## amorphous InGaZnO4 (a-InGaZnO4), O atom (neighbours Ga at 1.98 Å (which has 5 O), In at 2.08 Å (4 O), In at 2.16 Å (6 O), In at 2.32 Å (7 O); 4.0 Å from the defect) at an O vacancy (charge +2; the missing O was bonded to 1 In, 2 Ga and 1 Zn; nearest metals Ga at 2.2 Å, Ga at 2.2 Å, In at 2.3 Å, Zn at 2.7 Å and In at 3.3 Å)
HSE06 on r2SCAN geometries results
remark: such values missed their lab check; a learned potential made the glass; the sign means little, as η is near 1
NQCC C_Q for ¹⁷O: -1.84 MHz
η (EFG): 0.94